Simulation summary

| formula | theory | remark | valence offset (film less substrate) [eV] | conduction offset (film less substrate) [eV] |
|---|---|---|---|---|
| I4₁/amd TiO₂(101)/P3̄m1 SrMg₂N₂(0001) | r2SCAN+rVV10 with HSE06 band edges | - | -3.00 | -2.35 |
| R3̄m NaHoS₂(0001)/Pmn2₁ Cu₂CdSiSe₄(010) | r2SCAN+rVV10 with HSE06 band edges | 4f levels left out | 1.15 | 2.69 |
| P4₂/mnm SnO₂(100)/Ia3̄ Sc₂O₃(100) | r2SCAN+rVV10 with HSE06 band edges | - | -0.82 | -3.66 |
| Cmc2₁ BaZnF₄(110)/P3̄m1 CaZn₂P₂(101̄1) | r2SCAN+rVV10 with HSE06 band edges | - | -4.58 | 1.09 |
| P4/nmm CaHI(001)/F4̄3m GaSb(100) | r2SCAN+rVV10 with HSE06 band edges | - | -2.40 | 0.90 |
| P2₁/c Pb₂O₃(100)/Cc BiScO₃(010) | r2SCAN+rVV10 with HSE06 band edges | - | 0.63 | -0.97 |
| P4̄m2 HgCdTe₂(100) [zincblende (110)]/I4̄2d AgInTe₂(110), fit 2 | r2SCAN+rVV10 | not checked against measurements | -0.11 | -0.44 |
| P6₃/mmc MoTe₂(0001)/R3̄m KErS₂(0001) | r2SCAN+rVV10 with HSE06 band edges | 4f levels left out | -0.62 | -2.61 |